Computed values

We ran HSE06 on Nb₄Pb₂Sr₃O₁₅ (P3m1) and found that its volume is 13 Å³/atom.
We ran SevenNet-0 (machine-learned potential) on AuNi₅ (Cmmm) and found that its volume is 12 Å³/atom.